When S on Si's site next to interstitial Ni in diamond cubic Si (space group Fd-3m) (charge +1, spin 1/2, about C1 symmetry, nucleus: Ni with 1 S at 2.22 Å and 5 Si at 2.28 to 2.57 Å, part of the defect and with the most spin) is calculated with r2SCAN on HSE06 geometries (remark: transition-metal guests' couplings missed their lab check; the orbital term is left out, and may be large), the axial nickel-61 hyperfine coupling constant b (convention A∥ = a + 2b) is 12.0 MHz.